When LaPd2As2 (space group Fmmm) is calculated with vdW-DF-cx, the density of states within about 0.4 eV of the Fermi energy is 0.356 states/eV per atom.
We ran DFT-PBEsol on the neutral $\mathrm{V_{Y}}$ defect in Fe$_4$HfY (space group F$\bar{4}$3m) (24-atom supercell) and found that its density of states within about 0.4 eV of the Fermi energy is 0.982 states/eV per atom, its spin polarisation near the Fermi level is -7.30 %, its total magnetization of the cell is 22.82 μB and its maximum local spin moment is 1.914 μB.
We ran DFT (r2SCAN) on the neutral $\mathrm{W_{Mo}}$ defect (next to 5 Ge and 5 Si) in Ge$_4$Mo$_3$Si$_4$W (space group P4mm) (24-atom supercell) and found that its density of states within about 0.4 eV of the Fermi energy is 0.145 states/eV per atom.
When Al$_2$NP (space group P$\bar{4}$m2) is calculated with DFT (LDA) (remark: doubtful), the density of states within about 0.4 eV of the Fermi energy is 0.095 states/eV per atom.